Simulation summary

DFT-r2SCAN gives ZrTiN2 in R-3m a crystallographic density D_x of 6.413 g cm⁻³, an average distance from each atom to its closest neighbor of 2.189 Å, a lattice parameter a of 3.132 Å, a lattice constant c of 15.28 Å and a d_min(Ti–any atom) of 2.165 Å.